DFT results

| compound | space group | method | net moment [μB/atom] |
|---|---|---|---|
| AgFeSnSe4 | Imma, no. 74 | HSEsol | 0.14 |
| LaCeCu2Si2 | P-3m1, no. 164 | r2SCAN | 0.17 |